Computed values

DFT (LDA) run on SiSn in Fm-3m finished: density of states within about 0.2 eV of the Fermi level = 0.501 states/eV per atom, mean Fermi velocity = 13.31 10⁵ m/s, energy relative to the C222 structure = 34.86 meV/atom